Simulation summary

AlGa4As4Sb(100) (Imm2) (4.1 Å film) was studied in DFT-PBE, where its calculated direct gap Eg,dir equals 0.990 eV.
γ-AlTi(110) (16.0 Å film) was studied in DFT-PBE, where its avg. NN distance rNN equals 2.804 Å, its slab thickness between the outermost nuclei equals 13.93 Å and its minimum nearest-neighbour distance equals 2.786 Å.
Within DFT-PBE, Al2Sc3N5(100) (C2/m) (17.6 Å film) is found to have an IP of 3.73 eV.
Within revPBE, Au(001) (Im-3m) (5.0 Å film) (remark: doubtful: it includes the strain energy of another functional's geometry) is found to have a surface formation energy of 0.81 J/m^2. Measurements on Au (Fm-3m) find a mean surface energy of 1.41 J/m² (near melting point).